Ta2WO3(1 0 0) (P4/mmm)
functional: r2SCAN
surface energy: 1.74 J/m²

Ba2LuNbO6 (Fm-3m)
functional: LDA
density: 7.51 g/cm³

CuZnNiTeO6 (Ibca)
functional: r2SCAN
bulk modulus: 163 GPa

BaLaH3O (P21/m)
functional: r2SCAN+rVV10
density: 5.04 g/cm³
energy above competing phases: 35 meV/atom
cohesive energy: 4.24 eV/atom